Calculated properties

PbHfSr₄O₈ (P2/m, no. 10), +6.75% shear, axes [001] and [010] by evGW0@PBEsol => calculated minimum direct band gap 3.247 eV